Calculated properties

Calculations on CdGa4As4S (space group R3m) with r2SCAN yield a rms displacement at 298 K (Cd, c) of 0.108 Å, a rms displacement at 298 K (Cd, perpendicular to c) of 0.127 Å, a rms displacement at 298 K (Ga, c) of 0.097 Å, a rms displacement at 298 K (Ga, perpendicular to c) of 0.096 Å, a rms displacement at 298 K (As, c) of 0.091 Å and a rms displacement at 298 K (As, perpendicular to c) of 0.090 Å.
Calculations on CaMg2(PO4)2 (space group P-3) (evaluated at temperature T = 300 K) with r2SCAN yield a four phonon percent of heat carrying phonons scattering of 11 and a tunnelling percent of conductivity of 10.
With r2SCAN, we obtain for V2GeC MAX phase a wavelength (dip in reflectance) of 750 nm and a reflectance (dip in reflectance) of 50 %.
Calculations on Co2Ni7Pt2 (space group C2/m) with r2SCAN with spin–orbit coupling yield an orbital moments (spins along [1 0 −0.57], Co) of 0.084 μB, an orbital moments (spins along [1 0 −0.57], Pt) of 0.100 μB, an orbital moments (spins along [0.92 0 1], Co) of 0.078 μB and an orbital moments (spins along [0.92 0 1], Pt) of 0.097 μB.